DFT results

| compound | space group | method | result |
|---|---|---|---|
| trigonal Mg2O3V | No. 164 | r2SCAN+U | stabilisation energy of spiral magnetic order with respect to the lowest-energy collinear order 9.7 meV per magnetic atom; twist rate of the spin spiral 805 ° per nm; spin-spiral wavelength λ 4 Å; angular deviation δθ from collinearity for the nearest twisted spin pair in the magnetic spiral 60 ° |
| CuMnO2 | C2/m | r2SCAN+U | stabilisation energy of spiral magnetic order with respect to the lowest-energy collinear order 0.0 meV per magnetic atom; proportion of the spin-twist energy penalty cancelled by competing interactions 30 %; angular deviation δθ from collinearity for the nearest twisted spin pair in the magnetic spiral 0.00 °; twist rate of the spin spiral 0 ° per nm |
| tetragonal Al5Mn2Ta | No. 139 | DFT (r2SCAN) | stabilisation energy of spiral magnetic order with respect to the lowest-energy collinear order 0.0 meV per magnetic atom; proportion of the spin-twist energy penalty cancelled by competing interactions 50 %; angular deviation δθ from collinearity for the nearest twisted spin pair in the magnetic spiral 0.00 °; twist rate of the spin spiral 0 ° per nm |
| trigonal Al3Mn4Ti2 | No. 164 | DFT (r2SCAN) | stabilisation energy of spiral magnetic order with respect to the lowest-energy collinear order 0.0 meV per magnetic atom; proportion of the spin-twist energy penalty cancelled by competing interactions 5 %; angular deviation δθ from collinearity for the nearest twisted spin pair in the magnetic spiral 0.00 °; twist rate of the spin spiral 0 ° per nm |
| monoclinic Ca2MoO6Ta | No. 14 | r2SCAN+U | stabilisation energy of spiral magnetic order with respect to the lowest-energy collinear order 0.9 meV per magnetic atom; twist rate of the spin spiral 213 ° per nm; spin-spiral wavelength λ 17 Å; angular deviation δθ from collinearity for the nearest twisted spin pair in the magnetic spiral 60 ° |